Calculated properties

We ran r2SCAN on VMnAs2 (space group P-3m1) and found that its ⟨V_Bader⟩(V) is 10.8 Å^3, its ⟨V_Bader⟩(Mn) is 11.2 Å^3 and its ⟨V_Bader⟩(As) is 22.4 Å^3.
When hexagonal In3Ir2PdY3 (space group No. 189) is calculated with r2SCAN, the ε_1 at 633 nm is 1.4 and the imaginary part of the relative permittivity at 633 nm is 14.
We ran r2SCAN on hexagonal H3NNaO3V (space group No. 173) and found that its magnitude of C_Q(V) is 9.71 MHz, its highest NQR transition frequency for V is 2.08 MHz, its main component V_zz of the EFG tensor at O is 3.84 ×10²¹ V/m², its quadrupole asymmetry parameter for oxygen is 0.66, its magnitude of C_Q(O) is 2.38 MHz and its highest NQR transition frequency for O is 0.666 MHz.
When stannite BeCu2S4Sn is calculated with HSE06, the calculated min. direct gap is 1.16 eV, the calculated band-gap energy (incl. SOC) is 1.15 eV and the calculated E_g^dir (with SOC) is 1.15 eV.
We ran r2SCAN on tetragonal Ga2Ni9Ti (space group No. 123) and found that its ΔE_f is -0.35 eV per atom.
When orthorhombic AlPtRh2 (space group No. 65) is calculated with r2SCAN, the mean Bader charge on rhodium atoms is -0.69 e, the mean Bader charge on platinum atoms is -0.55 e and the mean Bader charge on aluminum atoms is 1.93 e.
We ran r2SCAN on tetragonal In4TaTi5 (space group No. 123) and found that its main component V_zz of the EFG tensor at Ta is -6.50 ×10²¹ V/m², its quadrupole asymmetry parameter for tantalum is 0.07, its magnitude of C_Q(Ta) is 498 MHz and its highest NQR transition frequency for Ta is 107 MHz.
We ran r²SCAN+rVV10 on trigonal Ba3Cu2Mg2Sb4 (space group No. 164) and found that its V/N is 30.1 A^3/atom.